DFT results

With r2SCAN, we obtain for Y2PdAl8 (0 0 1) (P4/mmm, tetragonal) (2 Al termination above Pd) a work function of 3.70 eV.
With r2SCAN, we obtain for the (001) surface of Sr2PdAuIn4 (Amm2) (ending in half a plane of Sr over Sr, 2 In and Pd) a work function of 2.55 eV.
With r2SCAN, we obtain for La4Co3MnO12 (1 -1 2) (P-1, triclinic) (4 O termination above O) a surface energy of 1.22 J/m².
With r2SCAN, we obtain for the (112) surface of HoNi2B2C (I4/mmm) (ending in B over HoNi2C) an outer atoms move out from slab middle (B) of -0.18 Å.
Calculations on H incorporated on the Se sublattice in antimonselite (antimony(III) selenide) (4c site (0.37, 0.25, 0.55), most favorable growth conditions for this defect) with r²SCAN+rVV10 with HSE06 band edges (remark: further charges may be stable) yield a formation energy with Fermi level in mid gap of 1.55 eV.
With r2SCAN, we obtain for Ca5Rh2 (0 0 1) (C2/c, monoclinic) (Ca termination above Ca and CaRh and, on the other side, Ca termination above CaRh) a mean surface energy of 0.75 J/m² and a mean tensile surface stress averaged over directions of 0.9 N/m.
With r2SCAN, we obtain for a neutral Al vacancy in 2H-silver aluminum oxide (aluminum chemical potential at its upper limit) a formation energy of 11.77 eV.
Calculations on a neutral P vacancy in Sr2CaP4 (Fdd2, orthorhombic) (P-rich growth, Wyckoff site 16b at x = 0.08, y = 0.5, z = 0.49) with r²SCAN+rVV10 yield a formation energy of 1.80 eV.
Calculations on an excess electron self-trapped as a small polaron in NaDySe2 (R-3m, rhombohedral) with r²SCAN+rVV10 (remark: no self-trapped carrier was found) yield a trapping energy of 0.00 eV.
Calculations on Sr2RhO3 (1 0 1) (Immm, orthorhombic) (Sr termination above O) with r2SCAN yield a moment within spheres of topmost atoms (Rh) of 0.46 μB.
With r²SCAN with HSE06 band edges, we obtain for Al on Be's site in BeSiAsP (I212121) (in the growth that favours it most) a formation energy with Fermi level in mid gap of 0.36 eV.
Calculations on Ge2Se3 (01-111) (R-3m, rhombohedral) (Se termination above Ge) with r²SCAN+rVV10 yield an outer atoms move out from slab middle (Se) of -0.08 Å.
With DD-RSH-CAM, we obtain for F incorporated on the O sublattice in tritin tetraoxide (P42/mbc, tetragonal) (on the 8g position, fractional coordinates 0.33, 0.83, 0.25) a transition level above valence band (+1/-1) of 2.11 eV and a transition level below conduction band (+1/-1) of 0.80 eV.
Calculations on Eu on La's site in LaNbO4 (I41/a) (in the growth that favours it most) with r²SCAN with HSE06 band edges (remark: further charges may be stable) yield a formation energy with Fermi level in mid gap of 0.07 eV.
Calculations on ScPd2Pb (1 1 0) (Fm-3m, cubic) (ScPd2Pb termination above ScPd2Pb) with r2SCAN yield a tensile surface stress averaged over directions of 2.2 N/m.
Calculations on Ag on Cd's site next to Cl on Te's site in zinc-blende CdTe (F-43m) with HSE06 yield a net spin moment (charge 0) of 0 μB.
Calculations on diffusion of the Ge_Y-V_Y complex in yttrium(III) oxide (bixbyite, doubly negative) with r2SCAN (remark: this method missed its lab check) yield a migration barrier (in all three dimensions) of 2.48 eV.
Calculations on Ca3Ni4Si4 (1 0 0) (I-43m, cubic) (3 Ca termination above 2 Ni and, on the other side, 2 Ni termination above 2 Si) with r2SCAN yield a mean surface energy of 1.48 J/m² and a mean tensile surface stress averaged over directions of 0.5 N/m.
With r2SCAN, we obtain for a random mixed crystal of Zr2Si0.75Rh0.25 (I4/mcm, tetragonal) a volume of 19.5 Å³ per atom.
Calculations on a native Er interstitial in NaErO2 (C2/c, monoclinic) (growth conditions most conducive to defect formation) with r²SCAN with HSE06 band edges (remark: further charges may be stable) yield a formation energy with Fermi level in mid gap of 0.33 eV.
With r²SCAN+rVV10, we obtain for the (010) surface of Zn2MnTe3 (Cc) (ending in Zn2Te2 over ZnMnTe2, from the bulk band edges) an electron affinity of 3.64 eV.
With r²SCAN+U, we obtain for a neutral Nb vacancy in columbite nickel(II) niobate (niobium chemical potential at its upper limit) a formation energy of 14.12 eV.
With HSE06, we obtain for SbAsO3 (P21/c) a calculated layer band gap of 5.21 eV.
Calculations on Al incorporated on the B sublattice in CaMgB14 (Imma, orthorhombic) (16j site at (0.16, 0.06, 0.84), most favorable growth conditions for the defect) with r²SCAN with HSE06 band edges yield a formation energy with Fermi level in mid gap of 3.89 eV.
Calculations on CsYbS2 (10-14) (R-3m, rhombohedral) (S termination above CsYb) with r²SCAN+rVV10 yield a surface energy of 0.46 J/m².
Calculations on a neutral C vacancy in HfTa3C4 (Pm-3m, cubic) (C-rich growth, Wyckoff site 1b at x = 0.5, y = 0.5, z = 0.5) with r2SCAN yield a unrelaxed formation energy of 0.90 eV and a change of net moment of 0.0 μB.
With HSE06, we obtain for N incorporated on the S sublattice in Hg2ZnS3 (Cmc21, orthorhombic) (site 4a: 0 0.36 0.85) a transition level above valence band (+2/+1) of 0.33 eV, a transition level below conduction band (+2/+1) of 0.93 eV, a transition level above valence band (+1/-1) of 0.57 eV and a transition level below conduction band (+1/-1) of 0.69 eV.
With HSE06, we obtain for the (100) surface of NaBC6H3F5 (P21) (ending in HF over F, from the bulk band edges) an ionization energy of 6.71 eV.
With r²SCAN+U, we obtain for SrCaVF6 (10-12) (P-31c, trigonal) (2 F termination above F) a surface energy of 0.57 J/m².
With HSE06, we obtain for Li incorporated on the Zn sublattice paired with Sn incorporated on the In sublattice in indium gallium zinc oxide (P2/m, monoclinic) (alloy in an ordered configuration) a transition level above valence band (+2/+1) of 0.10 eV, a transition level below conduction band (+2/+1) of 2.88 eV, a transition level above valence band (+1/0) of 0.19 eV and a transition level below conduction band (+1/0) of 2.79 eV.
Calculations on beta-Gd2B4O9 (1 0 0) (half a plane of B termination above O, from the bulk band edges) with r2SCAN yield an ionization energy of 6.51 eV.
Calculations on LiWSbO6 (1 3 0) (Pbcn, orthorhombic) (half a plane of O termination above half a plane of O and O) with r2SCAN yield a surface energy of 0.80 J/m².